Calculated properties

r2SCAN gives silicon nitride (P6₃/m, No. 176) (β-Si3N4-type structure, in biaxial tension in (0001), equal strains in the plane, free along its normal) an interatomic distance of the most elongated Si-N neighbor pair at 0% applied biaxial strain of 1.734 Å, an interatomic distance of the most elongated Si-N neighbor pair at 0.8% applied biaxial strain of 1.744 Å, an interatomic distance of the most elongated Si-N neighbor pair at 2% applied biaxial strain of 1.760 Å, an interatomic distance of the most elongated Si-N neighbor pair at 4% applied biaxial strain of 1.789 Å, an interatomic distance of the most elongated Si-N neighbor pair at 6% applied biaxial strain of 1.823 Å and an interatomic distance of the most elongated Si-N neighbor pair at 8% applied biaxial strain of 1.862 Å.